Task: estimate the GW (G0W0 from r2SCAN) result for SrZrO3 (space group Pnma, No. 62).
Answer: computed VBM–CBM gap 5.90 eV